Simulation summary

Calculations on NbSn3S8 (P-3m1) with r2SCAN+D3(BJ) (remark: doubtful: the cell and its end members may not have kept one structure) yield an energy of mixing ΔE_mix (reference states: SnS2 and NbS2, both in space group P-3m1) of 66.24 meV atom⁻¹.

With optPBE-vdW, we obtain for Nb3SnS8 (P-3m1) (remark: doubtful: the cell and its end members may not have kept one structure) an energy of mixing ΔE_mix (reference states: SnS2 and NbS2, both in space group P-3m1) of 60.34 meV atom⁻¹.